- Ni4S, (001) film, about 10 Å thick, with Mn for the outermost Ni: GGA-PBEsol net spin moment 0.87 Bohr magnetons per atom
- Hf1 Nb1 Te4 (P-3m1), substitutional Al impurity at the Nb site (Al_{Nb}), 1-in-4 replacement: rev-vdW-DF2 (remark: doubtful: it includes the strain energy of another functional's geometry) energy of substitution 0.58 eV